Simulation summary

HSE06 gives Sc₂CuAl₃ (space group P-6m2, hexagonal) an energy of formation of -0.46 eV/atom.